DFT-r2SCAN run on Zn3CuSe4 in P-43m finished: lowest zone-centre optic mode frequency (negative when imaginary) = 73.83 cm-1
PET-OMat-S (machine-learned potential) run on Hf3ScAs2 in #115 finished: lowest zone-centre optic mode frequency (negative when imaginary) = 72.83 cm-1
PET-OMAD-S (machine-learned potential) run on Mg3HgSSe3 in Pm finished: lowest zone-centre optic mode frequency (negative when imaginary) = 20.03 cm-1
DFT-PBEsol run on Sc2InSe4Cl in #12 finished: lowest zone-centre optic mode frequency (negative when imaginary) = -64.81 cm-1
PET-OMAD-S (machine-learned potential) run on Ca3Zn3Hg in #44 finished: lowest zone-centre optic mode frequency (negative when imaginary) = 52.61 cm-1
DFT-PBEsol run on NaIn4I5 in #166 finished: lowest zone-centre optic mode frequency (negative when imaginary) = 25.46 cm-1
DFT-HSE06 run on YRh2GaPb in P4/nmm (remark: doubtful: it relaxed to a cell whose proportions differ from the given one's by over 8%) finished: lowest zone-centre optic mode frequency (negative when imaginary) = -35.32 cm-1
PET-MAD-S 1.6 (machine-learned potential) run on SnGe2SeTe2 in P-3m1 finished: lowest zone-centre optic mode frequency (negative when imaginary) = -91.93 cm-1
PET-OMat-S (machine-learned potential) run on Fe5GaSi2 in I4/mmm finished: lowest zone-centre optic mode frequency (negative when imaginary) = 133.5 cm-1
PET-MAD-S 1.6 (machine-learned potential) run on InGaBi2 in #12 finished: lowest zone-centre optic mode frequency (negative when imaginary) = 25.27 cm-1
PET-OMat-S (machine-learned potential) run on V3Ir2 in #123 finished: lowest zone-centre optic mode frequency (negative when imaginary) = 50.75 cm-1
PET-MAD-S 1.6 (machine-learned potential) run on BePbPSb in #9 finished: lowest zone-centre optic mode frequency (negative when imaginary) = 61.05 cm-1
DFT (LDA) run on TiGe in #65, at the lattice parameters of TiSi finished: lowest zone-centre optic mode frequency (negative when imaginary) = 111.5 cm-1
PET-MAD-S 1.6 (machine-learned potential) run on RbKAg2Te2 in #164 finished: lowest zone-centre optic mode frequency (negative when imaginary) = 38.91 cm-1
DFT-r2SCAN run on Ba4CuAgSi6 in #42 finished: lowest zone-centre optic mode frequency (negative when imaginary) = 70.91 cm-1
MACE-MPA-0 (machine-learned potential) run on Zr4CN in #65 finished: lowest zone-centre optic mode frequency (negative when imaginary) = 45.09 cm-1